Calculated properties

| formula | space group | functional | average effective mass of holes [m_e] |
|---|---|---|---|
| monoclinic CrGeS$_{4}$Tl | Pm | r2SCAN, averaged at 300 K | 1.61 |
| Ac2CoFeO6 | C2/m | r2SCAN+U, averaged at 300 K | 0.86 |
| ZrIrSb | F-43m | r2SCAN, averaged at 300 K | 0.59 |
| Cs2AgAuCl6 | I4/mmm | r2SCAN, averaged at 300 K | 0.48 |